Calculated properties

When ScAsS3Se (space group P1) is calculated with DFT-PBEsol (remark: doubtful), the mean high-frequency relative permittivity is 8.923 and the direction-averaged n(0) is 2.987.
When ordered In0.5Al0.25Ga0.25P0.75As0.25 (space group Cm, monoclinic) (+1% biaxial strain in the (010) plane, other dimensions held) is calculated with DFT-PBEsol (remark: doubtful), the mean high-frequency relative permittivity is 11.16 and the direction-averaged n(0) is 3.341.